| Crystal | Space group | Case | Theory | Calculated energy band gap [eV] |
|---|---|---|---|---|
| Ca$_4$AlSn$_3$ | No. 140 | (101)-oriented surface, 5.3 Å thin film | HSE06 | 0.0 |
| Pt2AgZn2 | - | (100) film, about 7 Å thick (on the ordered crystal's own axes), with Rh for the outermost Pt | PBEsol | 0.0 |